strontium titanium antimonide SrTiSb2 (R-3m), (11-20) facet, 8.2 Å film by HSE06 => calculated band gap 0.5 eV
VPd intermetallic, (001) thin film, about 12 Å thick, with Ni for the outermost Pd by HSE03 => calculated band gap 0.0 eV